{"compound": "CCC(C)CCHC(C)O_ads on ruthenium (10-11)", "method": "RPBE//rev-vdW-DF2", "remark": "the same calculation in rev-vdW-DF2 missed its lab check", "formation energy taking CH4(g), H2O(g) and H2(g) as reference states [eV]": 12.42}
{"compound": "CH3C adsorbed on Mo(321)", "method": "rev-vdW-DF2", "remark": "this method missed its lab check", "formation energy referenced to gas-phase CH4 and H2 [eV]": 0.87}
{"compound": "O-site F dopant in a-InGaZnO4 (270 K/ps quench)", "system": "O site coordinated by one Ga (1.83 Å), one Zn (2.02 Å) and two In (2.14, 2.21 Å) in the pristine host, Fermi level at CBM, relative to ½F2 and ½O2", "method": "HISS", "remark": "a learned potential made the glass; not checked against measurements; one site in one model", "energy of formation for charge state +1 [eV]": 0.30}